Simulation summary

Formula; Symmetry; System; Method; Remark; Computed band gap [eV]; observed
YSc4Pt5; P4/mmm; -; HSE06 hybrid DFT; -; 0.00; -
rhombohedral Y2CoWO6; R-3; antiferromagnetic order between adjacent (0001) planes; r2SCAN meta-GGA; doubtful: the gap is so narrow that the bands may be crossed or inverted; 0.12; -
orthorhombic CN6O; Pnma; +2.25% biaxial strain in (001), no Poisson relaxation; r2SCAN+D3(BJ); -; 3.97; -
tetragonal Hf9Ni11; I4/m; under 2 GPa pressure; HSE06 hybrid DFT; -; 0.00; -
monoclinic ZnAl2SnN4; Pm; 46% unlike-species pairs, Pm ordering; r2SCAN meta-GGA; -; 1.23; -
tetragonal ordered Mg0.4Hg0.4Zn0.2Te; I-4m2; -1% (001) biaxial strain; vdW-DF-C09; -; 0.66; -
rhombohedral Hg3Zn4Te7; R3m; -4.5% (0001) biaxial strain; HSE06 hybrid DFT; -; 0.52; -
orthorhombic TiTaCo5Pt; Pmm2; -; HSE06 hybrid DFT; -; 0.00; -
BaPbRhGe2; I4mm; -; r2SCAN meta-GGA; -; 0.00; -
monoclinic NbAl6; C2/m; +1.6% axial strain along [001] at fixed cross-section; DFT (PBEsol); -; 0.00; -
orthorhombic CaMg3La2Ir4; C222; -; HISS; -; 0.00; -
orthorhombic TiInSn; Cmcm; -; PBEsol+DMFT; -; 0.00; -
monoclinic ordered CsRbHgP0.5As0.5; Pm; -; rSCAN; -; 0.00; -
monoclinic Cd3Be2STe4; Cm; sheared by +4.5% between the [010] and [100] axes; r2SCAN+D3(BJ); -; 1.64; -
orthorhombic ordered YSi0.5Ge0.5; Amm2; -; HSE06 hybrid DFT; -; 0.00; -
AgSbH6; P4/mmm; P4/mmm order with 67% unlike pairs; HSE06 hybrid DFT; -; 0.00; -
orthorhombic ScSbTe3; Cmc2_1; -; evGW0@r2SCAN; -; 1.36; -
monoclinic Ta2NbW2Si4; C2/m; -; PBEsol+DMFT; -; 0.00; -
orthorhombic BiInO3; Pna2_1; +1.5% (100) biaxial strain; HSE06 hybrid DFT; -; 4.17; -
rhombohedral CrRuIrGa; R3m; +2% axial strain along [1-100] at fixed cross-section; DFT (PBEsol); -; 0.00; -
tetragonal CoGe2; P4_2/mnm; +1% (001) biaxial strain; HSEsol+SOC; -; 0.00; unstrained CoGe2 (phase not stated): band gap = 0 eV (metallic, no gap)
tetragonal Ba2RuZnO6; I4/mmm; cell parameters taken from Sr2RuZnO6; r2SCAN meta-GGA; -; 0.00; -
orthorhombic Ga2SSe2; Immm; -; HSE06 hybrid DFT; -; 0.00; -
orthorhombic PbZrO3; Amm2; -; r2SCAN meta-GGA; -; 3.11; -